Simulation summary

With r2SCAN, we obtain for an O atom (bonded to 1 Ga and 2 Zn; to 1 Ga and 3 Zn without the defect; 2.23 Å from the defect) at interstitial H (charge +1; as a hydroxyl; nearest metals Zn at 2.4 Å, Zn at 2.5 Å, In at 2.6 Å, Zn at 2.7 Å and Zn at 3.0 Å) in amorphous In-Ga-Zn oxide (In:Ga:Zn = 1:3:2) (remark: not checked against measurements; a learned potential made the glass; without the cell's charged background, about 0.2 eV higher per unit of positive charge; with the core hole its sign may differ) an initial-state contribution to the O 1s binding energy shift from the average over O atoms in the defect-free film of 0.09 eV and a ΔEB(O 1s, initial state) with respect to the same site in the defect-free cell of -0.17 eV.
With rev-vdW-DF2, we obtain for CH3Br adsorbed on the N/Ti-terminated TiN(100) surface (remark: this method missed its lab check on binding energies) an adsorption free energy in the harmonic approximation at 200 °C and 10 Pa of 0.61 eV, an adsorption free energy in the harmonic approximation at 300 °C and 10 Pa of 0.82 eV and an adsorption free energy in the harmonic approximation at 400 °C and 10 Pa of 1.03 eV.